DFT results

Compound, System, Functional, Remark, Threshold defect concentration (lowering the lattice thermal conductivity at 300 K by 10%) [cm⁻³], Threshold defect concentration (lowering the lattice thermal conductivity at 300 K by 50%) [cm⁻³]
4H-silicon carbide, "Nb_C, 4H phase, Nb displaced from the quasi-cubic C site on relaxation, +1 charge state, without phonon-electron scattering, isotropic average", PBEsol (partly with r²SCAN force constants) + T-matrix and Boltzmann transport, "the same calculation in r2SCAN missed its lab check on dopants that give free carriers; the defect's scattering is probably a little low; from a small supercell, whose images affect the defect strongly", 1.2e+18, 2.3e+19